Simulation summary

crystal	symmetry	functional	E_form [eV per atom]
Ni2RhTa	P4/mmm	SevenNet-l3i5 (machine-learned potential)	-0.4